MS2 gives FrCs$_{3}$Pt$_{2}$H$_{4}$ in Amm2, #38 a mixing energy relative to Fr$_{2}$PtH$_{2}$ and Cs$_{2}$PtH$_{2}$ in the I4/mmm structure of 0.070 meV atom⁻¹.